Calculated properties

| Crystal | Symmetry | System | Method | Remark | Result |
|---|---|---|---|---|---|
| SrMgZn2Ge2 | P-3m1 | (11-20) surface, 4.3 Å film | DFT-r2SCAN | - | theoretical VBM–CBM gap 0.00 eV |
| ordered InTe₀.₅S₀.₅ | R3m, #160 | - | r2SCAN+SOC | - | CBM effective mass 0.17 mₑ |
| Sc₆SiAs₂Se₃ | C2/m, #12 | - | DFT-PBEsol | - | mean density of states in a window of roughly ±0.4 eV centred on E_F 0.332 states/eV per atom |
| TiTaMo₂ | P4/mmm, #123 | Zr_{Ta} center, 1 in every 8 substituted | DFT-r2SCAN | - | length of lattice vector a 4.520 Å; cell parameter along the c axis 3.192 Å; avg. dopant–NN distance (8 neighbors) 2.803 Å; atomic volume change ΔΩ/Ω_0 0.677 % |
| Ba₂Au₂SnAs | P6̄m2, #187 | (112̄0) slab, 9.2 Å thin film | DFT-HSE06 | - | theoretical VBM–CBM gap 0.00 eV |
| Ru₃CuAl₂ | P3̄m1, #164 | (101̄0) slab, 10.9 Å thin film | HSE12s | - | mean density of states in a window of roughly ±0.2 eV centred on E_F 0.563 states/eV per atom |
| NbVF6 | Fm-3m | - | DFT (LDA) | not the ground state | mean density of states in a window of roughly ±0.4 eV centred on E_F 0.709 states/eV per atom; spin polarization ratio near the Fermi energy -24.54 %; maximum local spin moment 2.158 μ_B |
| Al₃PAs₂ | Imm2, #44 | (010) slab, 6.0 Å thin film | PBE0@PBE | - | VBM depth below vacuum 6.36 eV |
| Ir₂Co | C2/m, #12 | (100) slab, 14.0 Å thin film | SOGGA | - | mean density of states in a window of roughly ±0.2 eV centred on E_F 1.321 states/eV per atom; spin polarization ratio near the Fermi energy -7.23 %; maximum local spin moment 1.596 μ_B |
| Sc₆As₅Se | C2/m, #12 | Scᵢ[0] center, 36-atom host supercell, chemical potentials taken from the elemental phases | optB88-vdW | doubtful: it includes the strain energy of another functional's geometry | E_f 4.08 eV |
| La₂Fe₂Al₂C | C2/m, #12 | (010) slab, 10.5 Å thin film | r2SCAN+rVV10 | - | specific surface energy 1.85 J m-2 |
| C15 GdNi₂ | - | Lu_{Gd} center, 1 in every 8 substituted | DFT-r2SCAN | - | mean density of states in a window of roughly ±0.4 eV centred on E_F 0.602 states/eV per atom; spin polarization ratio near the Fermi energy 16.90 %; total spin moment per cell 49.88 μ_B; maximum local spin moment 6.890 μ_B |